DFT results

## Sm2Mn3Sb4S12 (C2/m)
r2SCAN+D4 results
remark: in its own antiferromagnetic order; 4f moments left out
net moment: 0.00 μB per atom